Simulation summary

formula	symmetry	system	method	remark	result	experiment
tetragonal AlCaZn	P4/nmm, tetragonal	-	PET-OMAD-S (machine-learned potential)	-	bulk modulus B0 44 GPa	-
monoclinic Al3In3P5Sb	Cm, monoclinic	-	GGA-PBEsol	without LO-TO splitting	highest-frequency Γ mode without LO–TO splitting 426 1/cm	-
tetragonal Cu2HfIr	P4/mmm, tetragonal	-	GGA-PBEsol	-	volume 14.3 Å³ per atom	-
InGa2	I41/amd	-	r2SCAN meta-GGA	-	calculated VBM–CBM gap 0.00 eV	-
rhombohedral BiHgSbSn	R3m, rhombohedral	-	HSE06 hybrid DFT	-	calculated VBM–CBM gap 0.00 eV	-
trigonal K3LuO8Ta2	P-3m1, trigonal	at the lattice parameters of K3LuV2O8	DD-r2SCANH	-	calculated VBM–CBM gap 7.70 eV	-
tetragonal GaGeW4	P4/mmm, tetragonal	-	MACE-MPA-0 (machine-learned potential)	-	volume 15.4 Å³ per atom	-
Ti4Mo3Cu	Pmmm	-	r2SCAN+rVV10	-	E_f -0.08 eV/atom	-
trigonal ordered In0.5Ga0.5As0.25P0.75	P3m1, trigonal	-	DFT-LDA	-	volume 23.0 Å³ per atom	-
cubic ordered Sn0.5Ge0.5	F-43m, cubic	-2.25% biaxial strain parallel to (110)	GFN1-xTB (tight binding)	-	E_strained − E_unstrained 7.625 meV per atom; mean in-plane stress σ∥ (positive = tensile) -1.985 GPa	-
rhombohedral O6Ta3Zr	R-3, rhombohedral	-	MS1	-	conduction-band effective mass 2.68 m₀	-
tetragonal Mo3NbTa	I4mm, tetragonal	-	r2SCAN meta-GGA	-	phonon contribution to the basal-plane electrical resistivity at 300 K 5.415 μΩ cm; 300 K lattice-scattering resistivity along c 7.241 μΩ cm; dimensionless electron–phonon coupling λel-ph 0.312; electron mean free path at 300 K 15.45 nm	-
monoclinic ordered Zr0.5Ti0.5Zn5	C2/m, monoclinic	-	vdW-DF3-opt1	-	DOS near EF (about ±0.4 eV) 0.420 states/eV per atom; mixing energy relative to ZrZn5 and TiZn5 in the Cmmm structure 6.086 meV per atom	-
rhombohedral CuFe2IO6	R3, rhombohedral	-	SevenNet-0 (machine-learned potential)	doubtful: the cell is unstable against strain in DFT	C44 35.98 GPa; VRH Poisson's ratio 0.337; aggregate compressional wave velocity VP 4.742 km/s; polycrystalline shear wave velocity 2.351 km/s; Debye temperature ΘD from the average sound velocity 347.4 K	-
Rb2HfCl4Br2	I4/m	-	HSE06 hybrid DFT	-	calculated VBM–CBM gap 4.97 eV	-
L12 AlNi3	-	+1.2% biaxial strain parallel to (110)	r2SCAN meta-GGA	-	net spin moment 0.22 μB/atom	unstrained AlNi3 (L12, Pm-3m): saturation moment per atom = 0.0575 μB
tetragonal ordered PbS0.5Se0.25Te0.25	P4mm, tetragonal	-	HSE06 hybrid DFT	-	calculated VBM–CBM gap 0.79 eV	-
tetragonal GdO4V	P4/nbm, tetragonal	-	GGA-PBEsol	-	cell parameter a 5.479 Å; c-axis length 4.736 Å; theoretical density 6.357 g/cm³; mean nearest-neighbor separation 1.839 Å; smallest first-neighbour distance of gadolinium 2.385 Å; maximum distance from Gd to its first-shell neighbors 2.385 Å	GdO4V (I41/amd): density = 5.47 g/cm³ (single crystal)
orthorhombic CaMgTe5Zn3	Imm2, orthorhombic	-	r2SCAN meta-GGA	-	conduction-band effective mass 0.17 m₀	-
Cs2SrOsO6	Fm-3m	-	DFT-LDA	-	conduction-band effective mass 0.75 m₀	-
Ti3Se2S4	C2/m	at 1 GPa	HISS	doubtful	calculated VBM–CBM gap 0.67 eV	-
rhombohedral Ga2O3	R-3, rhombohedral	-	G0W0+BSE	-	index of refraction at 589 nm (excitons included) 2.007	Ga2O3 (C2/m): refractive index = 1.88 (single crystal, at 980 nm, higher of two values)
trigonal AlO3Sn	P-31m, trigonal	-	DFT-LDA	-	E_f -2.43 eV/atom	-
tetragonal AlAsRu	P4/nmm, tetragonal	-	DFT-LDA	-	volume 15.5 Å³ per atom	-